Calculated properties

r2SCAN meta-GGA gives Al₂₀Cr₂Pr [Fd3̄m] a site moments without 4f moments (Pr) of 0.03 μB and a site moments without 4f moments (Cr) of 1.76 μB. r2SCAN meta-GGA predicts that PtRaH₆ [R3̄m] has an electron density of states mass of 1.3 m_e, an effective density of conduction states at 300 K of 3.6e+19 per cm³, a distance to the next conduction band of 3.44 eV, a hole mass of 1.4 m_e, a hole density of states mass of 5.2 m_e and an effective density of valence states at 300 K of 3e+20 per cm³.